At the DFT (LDA) level, the (010) surface of HfWO4 (space group Cmmm) (14.0 Å film) shows a density of states within about 0.2 eV of the Fermi level of 0.700 states/eV per atom.